Simulation summary

Within PBEsol, the band of the O-H stretch of OH bonded to Hf and Si (one mode per cell) at the reacting site before the step Hf-O-H* + InMe3 → Hf-O-InMe2* + CH4 (earlier: HfCl4 binds at O-H and loses Cl as HCl, then H2O replaces the grafted group's Cl with OH, releasing HCl (three times)) on OH-terminated α-cristobalite SiO$_2$(101) with 4.9 single Si-OH groups per nm² (supercell cross-section 1.6 nm²) (remark: not checked against measurements) is found to have an IR intensity per cell with the field normal to the surface of 23 km/mol.